With r2SCAN+U, we obtain for triclinic VMnBiO$_5$ in P$\bar{1}$, no. 2 a conduction-band density-of-states effective mass of 4.2 m_0, a conduction-band effective DOS at room temperature of 2.1e+20 cm^-3, a separation between the lowest conduction band and the next one of the same spin of 0.00 eV, a hole mass of 24 m_0, a hole density-of-states effective mass of 13 m_0 and a N$_v$ at room temperature of 1.2e+21 cm^-3. Calculations on Gd2Si2O7 in C2/m with r2SCAN yield a conduction-band density-of-states effective mass of 26 m_0, a conduction-band effective DOS at room temperature of 3.2e+21 cm^-3, a separation between the lowest conduction band and the next one of the same spin of 0.00 eV, a hole mass of 3.2 m_0, a hole density-of-states effective mass of 4.2 m_0 and a N$_v$ at room temperature of 2.1e+20 cm^-3. Calculations on monoclinic C$_6$H$_6$AgNO$_4$ in P2$_1$/c, no. 14 with r2SCAN+rVV10 yield a conduction-band density-of-states effective mass of 1.5 m_0, a conduction-band effective DOS at room temperature of 4.8e+19 cm^-3, an energy offset of the second conduction band from the first of 0.08 eV, a hole mass of 20 m_0, a hole density-of-states effective mass of 16 m_0 and a N$_v$ at room temperature of 1.6e+21 cm^-3. With r2SCAN, we obtain for zavaritskite (bismuth oxyfluoride) a conduction-band density-of-states effective mass of 0.57 m_0, a conduction-band effective DOS at room temperature of 1.1e+19 cm^-3, an energy offset of the second conduction band from the first of 0.96 eV, a hole mass of 2.5 m_0, a hole density-of-states effective mass of 5.2 m_0 and a N$_v$ at room temperature of 3e+20 cm^-3. With r2SCAN, we obtain for monoclinic Ag$_5$KCl$_6$ in C2/m, no. 12 a conduction-band density-of-states effective mass of 0.33 m_0, a conduction-band effective DOS at room temperature of 4.8e+18 cm^-3, an energy offset of the second conduction band from the first of 2.77 eV, a hole mass of 1.8 m_0, a hole density-of-states effective mass of 5.8 m_0 and a N$_v$ at room temperature of 3.5e+20 cm^-3. Calculations on tetragonal FrSH in I4/m, no. 87 with r2SCAN+rVV10 yield a conduction-band density-of-states effective mass of 0.30 m_0, a conduction-band effective DOS at room temperature of 4.2e+18 cm^-3, an energy offset of the second conduction band from the first of 0.01 eV, a hole mass of 1.8 m_0, a hole density-of-states effective mass of 2.1 m_0 and a N$_v$ at room temperature of 7.5e+19 cm^-3. Calculations on RaPr2PdO5 in P4/mbm with r2SCAN yield a conduction-band density-of-states effective mass of 9.0 m_0, a conduction-band effective DOS at room temperature of 6.8e+20 cm^-3, an energy offset of the second conduction band from the first of 0.00 eV, a hole mass of 4.3 m_0, a hole density-of-states effective mass of 9.4 m_0 and a N$_v$ at room temperature of 7.3e+20 cm^-3. With r2SCAN, we obtain for tetragonal CuCaSeF in P4/nmm, no. 129 a conduction-band density-of-states effective mass of 0.31 m_0, a conduction-band effective DOS at room temperature of 4.3e+18 cm^-3, an energy offset of the second conduction band from the first of 0.90 eV, a hole mass of 1.1 m_0, a hole density-of-states effective mass of 4.6 m_0 and a N$_v$ at room temperature of 2.4e+20 cm^-3. With r2SCAN+rVV10, we obtain for monoclinic TeCl in C2/m, no. 12 a conduction-band density-of-states effective mass of 0.78 m_0, a conduction-band effective DOS at room temperature of 1.7e+19 cm^-3, an energy offset of the second conduction band from the first of 0.53 eV, a hole mass of 1.6 m_0, a hole density-of-states effective mass of 2.9 m_0 and a N$_v$ at room temperature of 1.3e+20 cm^-3. Calculations on monoclinic C$_{15}$H$_{12}$Br$_2$N$_2$O$_3$ in Cc, no. 9 with r2SCAN+rVV10 yield a conduction-band density-of-states effective mass of 3.8 m_0, a conduction-band effective DOS at room temperature of 1.8e+20 cm^-3, an energy offset of the second conduction band from the first of 0.00 eV, a hole mass of 13 m_0, a hole density-of-states effective mass of 6.7 m_0 and a N$_v$ at room temperature of 4.4e+20 cm^-3. Calculations on rhombohedral lead fluorosilicate (PbSiF$_6$) in R$\bar{3}$m, no. 166 with r2SCAN yield a conduction-band density-of-states effective mass of 1.7 m_0, a conduction-band effective DOS at room temperature of 5.7e+19 cm^-3, an energy offset of the second conduction band from the first of 1.33 eV, a hole mass of 1.8 m_0, a hole density-of-states effective mass of 7.3 m_0 and a N$_v$ at room temperature of 4.9e+20 cm^-3. With r2SCAN, we obtain for monoclinic ZrSrGeO$_5$ in C2/c, no. 15 a conduction-band density-of-states effective mass of 0.55 m_0, a conduction-band effective DOS at room temperature of 1e+19 cm^-3, an energy offset of the second conduction band from the first of 0.74 eV, a hole mass of 1.1 m_0, a hole density-of-states effective mass of 5.8 m_0 and a N$_v$ at room temperature of 3.5e+20 cm^-3. Calculations on C11H8N4 in P21/m with r2SCAN+rVV10 yield a conduction-band density-of-states effective mass of 1.5 m_0, a conduction-band effective DOS at room temperature of 4.5e+19 cm^-3, an energy offset of the second conduction band from the first of 0.27 eV, a hole mass of 3.9 m_0, a hole density-of-states effective mass of 5.1 m_0 and a N$_v$ at room temperature of 2.9e+20 cm^-3. Calculations on C16H16N6O12 in P-1 with r2SCAN+rVV10 yield a conduction-band density-of-states effective mass of 3.7 m_0, a conduction-band effective DOS at room temperature of 1.8e+20 cm^-3, an energy offset of the second conduction band from the first of 0.28 eV, a hole density-of-states effective mass of 24 m_0, a N$_v$ at room temperature of 3e+21 cm^-3 and a ΔE(VB1–VB2) of 0.00 eV. Calculations on BaCoN in Pnma with r2SCAN yield a conduction-band density-of-states effective mass of 0.39 m_0, a conduction-band effective DOS at room temperature of 6e+18 cm^-3, a separation between the lowest conduction band and the next one of the same spin of 0.29 eV, a hole mass of 11 m_0, a hole density-of-states effective mass of 9.8 m_0 and a N$_v$ at room temperature of 7.7e+20 cm^-3. Calculations on monoclinic WIn$_2$O$_6$ in P2/c, no. 13 with r2SCAN yield a conduction-band density-of-states effective mass of 2.3 m_0, a conduction-band effective DOS at room temperature of 8.7e+19 cm^-3, an energy offset of the second conduction band from the first of 0.21 eV, a hole mass of 2.2 m_0, a hole density-of-states effective mass of 2.3 m_0 and a N$_v$ at room temperature of 8.8e+19 cm^-3. With r2SCAN+rVV10, we obtain for orthorhombic PdRbCsBr$_4$ in Pmmm, no. 47 a conduction-band density-of-states effective mass of 1.7 m_0, a conduction-band effective DOS at room temperature of 5.6e+19 cm^-3, an energy offset of the second conduction band from the first of 3.74 eV, a hole mass of 6.4 m_0, a hole density-of-states effective mass of 5.8 m_0 and a N$_v$ at room temperature of 3.5e+20 cm^-3. With r2SCAN+rVV10, we obtain for C10H8N2O in P-1 a conduction-band density-of-states effective mass of 11 m_0, a conduction-band effective DOS at room temperature of 9e+20 cm^-3, an energy offset of the second conduction band from the first of 0.18 eV, a hole mass of 6.8 m_0, a hole density-of-states effective mass of 5.8 m_0 and a N$_v$ at room temperature of 3.5e+20 cm^-3. Calculations on monoclinic MnCu$_2$K$_2$Cl$_6$ in C2/m, no. 12 with r2SCAN+U+rVV10 yield a conduction-band density-of-states effective mass of 0.51 m_0, a conduction-band effective DOS at room temperature of 9.1e+18 cm^-3, a separation between the lowest conduction band and the next one of the same spin of 0.65 eV, a hole mass of 3.8 m_0, a hole density-of-states effective mass of 5.0 m_0 and a N$_v$ at room temperature of 2.8e+20 cm^-3. With r2SCAN+rVV10, we obtain for orthorhombic Ag$_2$BaSiTe$_2$S$_2$ in Fmm2, no. 42 a conduction-band density-of-states effective mass of 0.40 m_0, a conduction-band effective DOS at room temperature of 6.4e+18 cm^-3, an energy offset of the second conduction band from the first of 1.08 eV, a hole mass of 0.50 m_0, a hole density-of-states effective mass of 0.52 m_0 and a N$_v$ at room temperature of 9.4e+18 cm^-3. Calculations on orthorhombic CuNa$_2$CsBr$_4$ in Cmcm, no. 63 with r2SCAN+rVV10 yield a conduction-band density-of-states effective mass of 0.34 m_0, a conduction-band effective DOS at room temperature of 5.1e+18 cm^-3, an energy offset of the second conduction band from the first of 0.67 eV, a hole mass of 4.7 m_0, a hole density-of-states effective mass of 11 m_0 and a N$_v$ at room temperature of 8.8e+20 cm^-3. With r2SCAN+U, we obtain for rhombohedral TiScFe$_2$O$_6$ in R3, no. 146 a conduction-band density-of-states effective mass of 8.9 m_0, a conduction-band effective DOS at room temperature of 6.7e+20 cm^-3, a separation between the lowest conduction band and the next one of the same spin of 0.04 eV, an E$_{CBM}$(opposite spin) − E$_{CBM}$ of 0.86 eV, a hole mass of 22 m_0 and a hole density-of-states effective mass of 19 m_0. With r2SCAN+rVV10, we obtain for triclinic C$_{18}$H$_{18}$Br$_2$N$_2$O$_2$ in P$\bar{1}$, no. 2 a conduction-band density-of-states effective mass of 5.2 m_0, a conduction-band effective DOS at room temperature of 3e+20 cm^-3, an energy offset of the second conduction band from the first of 0.01 eV, a hole mass of 4.6 m_0, a hole density-of-states effective mass of 4.6 m_0 and a N$_v$ at room temperature of 2.4e+20 cm^-3. Calculations on cubic TlKFr$_2$Cl$_6$ in Fm$\bar{3}$m, no. 225 with r2SCAN+rVV10 yield a conduction-band density-of-states effective mass of 0.60 m_0, a conduction-band effective DOS at room temperature of 1.2e+19 cm^-3, an energy offset of the second conduction band from the first of 3.12 eV, a hole mass of 3.8 m_0, a hole density-of-states effective mass of 14 m_0 and a N$_v$ at room temperature of 1.3e+21 cm^-3.